Calculated properties

According to r2SCAN+rVV10, tetragonal (P42/nmc) Hf₀.₅Zr₀.₅O₂:Lu with Lu at a cation-site fraction of 12.5% and compensating V_O at an O-site fraction of 3.12% (zero pressure, one Hf₁₄Zr₁₄Lu₄O₆₂ SQS) has an average transverse effective charge Z*T of Lu of 3.92 e, an average transverse effective charge Z*T of Hf of 5.24 e, an average transverse effective charge Z*T of Zr of 5.37 e and an average transverse effective charge Z*T of O of -2.65 e.
According to r2SCAN+rVV10, polar o-Hf₀.₅Zr₀.₅O₂ with 6.25% of the cations replaced by Lu and 1.56% of the O sites left vacant as compensation ((001) film, in-plane biaxial strain 0%, a single quasi-random Hf₁₅Zr₁₅Lu₂O₆₃ configuration) has an average transverse effective charge Z*T of Lu of 3.86 e, an average transverse effective charge Z*T of Hf of 5.21 e, an average transverse effective charge Z*T of Zr of 5.30 e and an average transverse effective charge Z*T of O of -2.62 e.